Al3V2(0 0 1) surface (P4_132) (11.6 Å film) was studied in PET-OMat-S (machine-learned potential), where its surface energy equals 1.7 J/m².

Within r2SCAN+SOC, Cu5Pd6Ta(0 1 0) surface (Cmmm) (17.6 Å film) (remark: doubtful: it includes the strain energy of another functional's geometry) is found to have a surface energy of 1.6 J/m².

Within HSE12s, the (010) surface of Y6N5F (C2/m) (15.5 Å film) (remark: doubtful: it includes the strain energy of another functional's geometry) is found to have a surface energy of 2.6 J/m².

SnHfSe2Te2(1 0 0) surface (C2/m) (6.2 Å film) was studied in WC, where its surface energy equals 0.1 J/m².

Within PET-OMAD-S+D3(BJ) (machine-learned potential), α-cristobalite GeO2(1 0 0) surface (P4_12_12) (10.0 Å film) is found to have a surface energy of 0.6 J/m².

BiRhSr(0 1 0) surface (P2_1/m) (11.3 Å film) was studied in HSEsol (remark: doubtful: it includes the strain energy of another functional's geometry), where its surface energy equals 1.0 J/m².

Within DFT (PBEsol), InNb8(1 1 0) surface (I4/mmm) (20.8 Å film) is found to have a surface energy of 2.7 J/m².

Within MACE-MPA-0 (machine-learned potential), the (100) surface of BaAg3In (I4mm) (5.0 Å film) is found to have a surface energy of 0.5 J/m².

The (110) surface of In5Sn6 (C2/m) (5.4 Å film) was studied in DFT-LDA (remark: doubtful: it includes the strain energy of another functional's geometry), where its surface energy equals 0.5 J/m².

IrZr2P(0 1 0) surface (P2_1/m) (3.8 Å film) was studied in SG4 (remark: doubtful: it includes the strain energy of another functional's geometry), where its surface energy equals 2.1 J/m².

The (101) surface of Sr4IrAu (P4/mmm) (4.2 Å film) was studied in DFT-LDA (remark: doubtful: it includes the strain energy of another functional's geometry), where its surface energy equals 0.7 J/m².

Within rev-vdW-DF2, Sn2Zn2Sr(1 0 0) surface (P2_1/m) (9.4 Å film) (remark: doubtful: it includes the strain energy of another functional's geometry) is found to have a surface energy of 0.6 J/m².

The (010) surface of Ca6SeTe5 (C2/m) (19.8 Å film) was studied in r2SCAN+D3(BJ)-ATM+SOC (remark: doubtful: it includes the strain energy of another functional's geometry), where its surface energy equals 0.8 J/m².

ZrHf2C2N(11-20) surface (P-3m1) (9.8 Å film) was studied in WC (remark: doubtful: it includes the strain energy of another functional's geometry), where its surface energy equals 3.6 J/m².

Zn5Ag2Ni(1 0 0) surface (I4/mmm) (6.0 Å film) was studied in DFT (PBEsol), where its surface energy equals 1.3 J/m².

Within BEEF-vdW, Ni2RhSc3(1 1 0) surface (P4/mmm) (8.9 Å film) (remark: doubtful: it includes the strain energy of another functional's geometry) is found to have a surface energy of 1.4 J/m².